Calculated properties

1. Fe1 Mg2 O6 Pt1 (R3): r²SCAN+U nearest neighbours (Fe–O) 1.97 Å, nearest neighbours (Pt–O) 1.99 Å, nearest neighbours (Mg–O) 2.01 Å